{"formula": "bare Al(111) surface", "case": "ordered monolayer of the carboxylic acid C13H23F3O2 (R-COOH → RCOO* + ½ H2, R = 12,12,12-trifluorododecyl)", "xc": "r2SCAN+rVV10 on rev-vdW-DF2 geometries", "remark": "this kind of calculation missed its lab check", "optimal packing density among 3.63, 4.15 and 4.84 (lowest energy per molecule) [molecules/nm²]": 4.84}
{"formula": "bare tetragonal SrTiO3(001), TiO2-ended", "case": "ordered monolayer of the phosphonic acid C4H11O3P (R-PO(OH)2 → RPO3H* + H*, R = butyl, H* on a surface anion)", "xc": "r2SCAN+rVV10 on rev-vdW-DF2 geometries", "remark": "this kind of calculation missed its lab check; at one density or more, a proton has passed between the heads, so the equation gives their average form", "optimal packing density among 2.2, 3.3 and 4.95 (lowest energy per molecule) [molecules/nm²]": 3.30}